Computed values

At the r²SCAN+rVV10, for the best-conducting or the mean polarisation level, gamma-CuBe shows an E_pl of the lowest plasmon mode (best-conducting or average polarization) of 3.26 eV. According to r²SCAN+rVV10, orthorhombic Tl2Cu2TiTe4 in C222, orthorhombic has an atomic volume of 28.1 A^3/atom. At the r²SCAN+rVV10 level, CsBeCl3 in Pm-3m shows a net magnetic moment μ of 0.00 Bohr magnetons per atom. At the rev-vdW-DF2 level, ilmenite-type zinc metagermanate shows an atomic volume of 10.1 A^3/atom.